Crystal, Symmetry, System, Method, Remark, E_f [eV per atom], experimental value
TiTe, Fm-3m, -, SevenNet-0 (machine-learned potential), not the ground state, -0.5, -
CoAg₃ intermetallic, No. 25, -, SCAN, doubtful: it includes the strain energy of another functional's geometry, 0.3, -
calcium copper cobalt oxide (Ca₂CuCo₂O₅), No. 5, -, PBE+U, -, -2.0, -
ordered Sn₁.₅Si₁.₅Pb₂, No. 8, -, MACE-MPA-0 (machine-learned potential), -, 0.2, -
ordered Mg₀.₅Zn₀.₅O, No. 156, -, rev-vdW-DF2, doubtful: it includes the strain energy of another functional's geometry, -2.2, -
GeHf₃O₈, No. 160, -, PBEsol, -, -2.9, -
ordered Sn₀.₅Si₁.₅GeC, No. 35, -, PBE, -, 0.4, -
Al₈N₅P₃, No. 156, -, PBEsol, doubtful: it includes the strain energy of another functional's geometry, -0.9, -
TiNbGe2Si2, C2, -, PET-OMAD-S (machine-learned potential), -, -0.6, -
Ga6PAs5, P3m1, -, PET-OMAD-S+D3(BJ) (machine-learned potential), -, -0.3, -
TiMoN2, P4/mmm, -, r²SCAN, -, -1.0, -
ordered W₀.₅Mo₀.₅Se₀.₅Te₁.₅, No. 156, -, MS2, doubtful: it includes the strain energy of another functional's geometry, -0.3, -
TaNbCN, No. 166, "R3̄m configuration, 38% heteroatomic pairs", LDA, doubtful: it includes the strain energy of another functional's geometry, -1.2, -
rhenium molybdenum selenide (ReMo₃Se₈), No. 44, -, MACE-MPA-0 (machine-learned potential), doubtful: it includes the strain energy of another functional's geometry, -0.5, -
lithium zinc hydride (LiZnH₂), No. 123, -, MACE-MPA-0 (machine-learned potential), -, 0.0, -
tin lead germanide (Sn₄PbGe₃), No. 156, -, rSCAN, doubtful: it includes the strain energy of another functional's geometry, 0.1, -
ordered Hg₀.₄Zn₀.₆S₀.₆Se₀.₄, No. 160, -, PBE+D3, doubtful: it includes the strain energy of another functional's geometry, -0.5, -
Ag₃Au₃Sn₂ intermetallic, No. 160, -, PW91, -, 0.0, -
zinc-blende SnC, No. 216, -, r²SCAN, -, 0.7, -
ordered BeTe₀.₇₅Se₀.₂₅, No. 215, -, r²SCAN, -, -0.6, -
SrBiS₂F, -, ultrathin sheet, LAK, -, -2.0, -
calcium germanide (Ca₂Ge), No. 194, -, SevenNet-0 (machine-learned potential), -, -0.6, -
mercury indium gallium telluride (HgInGaTe₄), No. 82, -, LDA, doubtful: it includes the strain energy of another functional's geometry, -0.2, -
ordered AlSb₀.₂₅As₀.₇₅, No. 215, -, PBEsol, -, -0.3, -
BaSrSnTiO₆, No. 25, -, TPSS, -, -2.8, -
phenacite-type Ge₃N₄, -, initial structure: P63, r²SCAN, doubtful: it includes the strain energy of another functional's geometry, -0.1, "Ge3N4 (phase not stated): formation enthalpy -68.2 kJ/mol, or -0.101 eV/atom (298 K)"
ordered Sn₀.₅Ge₀.₅S, No. 123, -, PBEsol+SOC, doubtful: it includes the strain energy of another functional's geometry, -0.3, -
ordered In₀.₅Al₀.₅P, No. 216, -, MACE-MPA-0+D3(BJ) (machine-learned potential), -, -0.3, -
fcc ScH₂, -, -, PET-OMat-S (machine-learned potential), -, -0.7, "formation enthalpy -200.4 kJ/mol (CaF2 type, 298 K)"
lanthanum aluminum nitride (LaAl₂N₃), No. 164, -, PET-OMat-S (machine-learned potential), -, -0.9, -
B2 CaHg, -, -, MACE-MPA-0 (machine-learned potential), -, -0.6, "formation enthalpy -114 kJ/mol (298 K, Knudsen effusion mass spectrometry)"
scandium arsenide (ScAs), No. 216, -, MACE-MPA-0 (machine-learned potential), -, -0.9, "ScAs (NaCl type, Fm-3m): formation enthalpy -272.7 kJ/mol (298 K)"